crystal  symmetry  case  functional  result
Cs2LaScCd2S6  C2/m  1/1 SL  DFT-PBEsol  median energy of the optical transitions 5.440 eV
ordered AlSb0.5As0.5  P-42_1m  2/2 SL  sX-LDA  median energy of the optical transitions 4.315 eV
CsCN (cesium cyanide)  R3m  -  DFT-PBEsol  median energy of the optical transitions 10.25 eV
NaScS2  P3m1  -  HSE06+BSE  median energy of the optical transitions 5.309 eV
ordered Rb0.5K0.5O  Aem2  1/1 SL  DFT (r2SCAN)  median energy of the optical transitions 10.12 eV
NaLiSc2S4  P3m1  2/2 SL  revM11  median energy of the optical transitions 12.25 eV
CsRbC2N2  Pc  2/2 SL  HSE06+BSE  median energy of the optical transitions 9.779 eV
TiSnO4  Pca21  2 + 2 superlattice  DFT-PBEsol  median energy of the optical transitions 6.067 eV
AlAs (aluminum arsenide)  P4_2/mnm  -  DFT (r2SCAN)  median energy of the optical transitions 4.866 eV
Cu2AlGaS4  I-4  1/1 SL  r2SCANh  median energy of the optical transitions 7.050 eV
Mg2C3 (magnesium sesquicarbide)  C2/m  -  M11-L  median energy of the optical transitions 4.730 eV
ordered Sc0.5In0.5N  Cmmm  1/1 SL  GW (G₀W₀@HSE06)  median energy of the optical transitions 6.953 eV
ordered Sn0.5Ge0.5Se2  I-4  3/3 SL  MVS  median energy of the optical transitions 5.710 eV
B2AsP  P-4m2  1/1 SL  hybrid DFT (HSE06)  median energy of the optical transitions 6.990 eV; hole mass (harmonic mean over directions) 0.254 m_e
KTaO3 (potassium tantalate)  Pm-3m  -  MS0  median energy of the optical transitions 6.379 eV
LaGaTe2  Pmn2_1  -  TPSS  median energy of the optical transitions 3.043 eV
ZrGeO4 (zirconium germanate)  I4_1/a  -  hybrid DFT (HSE06)  median energy of the optical transitions 10.60 eV
Ag2SiTeSe2  Cmc2_1  -  mBEEF  median energy of the optical transitions 4.506 eV
TiGeO4  P-421m  2 + 2 superlattice  TASK  median energy of the optical transitions 7.885 eV
CaBiSbO4  Cm  1 + 1 superlattice  DFT (r2SCAN)  median energy of the optical transitions 6.730 eV
ZrCuSiAs-type LaZnAsO  P4/nmm  -  hybrid DFT (HSE06)  median energy of the optical transitions 4.847 eV
BaZnO2  R-3m  -  hybrid DFT (HSE06)  median energy of the optical transitions 9.185 eV
Sc2AlGaN4  Pm  2 + 2 superlattice  r2SCANh  median energy of the optical transitions 7.402 eV
cubic perovskite yttrium orthoaluminate  Pm-3m  -  DSH  median energy of the optical transitions 11.79 eV
Cd2C3  C2/m  -  M11-L  median energy of the optical transitions 4.356 eV
ScGaInAlN4  Pm  1/1 SL  DFT-PBEsol  median energy of the optical transitions 6.104 eV
YScC3N6  Cm  1/1 SL  DFT-PBEsol  median energy of the optical transitions 5.997 eV
YSeS  Pmmm  1/1 SL  hybrid DFT (HSE06)  median energy of the optical transitions 6.167 eV
chalcopyrite CuAlS2  I-42d  -  BEEF-vdW  median energy of the optical transitions 6.324 eV
K6OSeS  P-3m1  2 + 2 superlattice  DFT (r2SCAN)  median energy of the optical transitions 6.311 eV
CaBi2O4  C2/m  -  revM06  median energy of the optical transitions 8.896 eV
SrMgPF  P4/nmm  -  mBEEF  median energy of the optical transitions 5.479 eV